Compound, Space group, Method, Result
TlMgRb2Sb2, Ibam, r2SCAN+rVV10, average QTAIM atomic volume of Rb 31.9 Å³; average QTAIM atomic volume of Mg 8.4 Å³; average QTAIM atomic volume of Tl 30.3 Å³; average QTAIM atomic volume of Sb 55.7 Å³
La5HgTe4, I4/m, r2SCAN+rVV10, average QTAIM atomic volume of La 24.8 Å³; average QTAIM atomic volume of Hg 42.4 Å³; average QTAIM atomic volume of Te 42.4 Å³
Sc2HfNi4Ge2Si2, Immm, r²SCAN, average QTAIM atomic volume of Sc 10.2 Å³; average QTAIM atomic volume of Hf 14.3 Å³; average QTAIM atomic volume of Ni 13.4 Å³; average QTAIM atomic volume of Ge 20.4 Å³; average QTAIM atomic volume of Si 14.2 Å³
Zr2Zn3In3, Pmmm, r²SCAN, average QTAIM atomic volume of Zr 16.2 Å³; average QTAIM atomic volume of Zn 17.8 Å³; average QTAIM atomic volume of In 22.3 Å³
Ga2NiHf6, P-62m, r²SCAN, average QTAIM atomic volume of Hf 17.8 Å³; average QTAIM atomic volume of Ni 19.9 Å³; average QTAIM atomic volume of Ga 22.9 Å³
GaZn3Mn, C2/c, r²SCAN, average QTAIM atomic volume of Mn 13.2 Å³; average QTAIM atomic volume of Zn 14.3 Å³; average QTAIM atomic volume of Ga 16.3 Å³
C15H18NOP, P21, r2SCAN+rVV10, average QTAIM atomic volume of C 10.4 Å³; average QTAIM atomic volume of H 6.8 Å³; average QTAIM atomic volume of P 20.4 Å³; average QTAIM atomic volume of O 13.5 Å³; average QTAIM atomic volume of N 13.5 Å³
PtIr5Ti6, C2/m, r²SCAN, average QTAIM atomic volume of Ti 9.1 Å³; average QTAIM atomic volume of Ir 20.9 Å³; average QTAIM atomic volume of Pt 20.6 Å³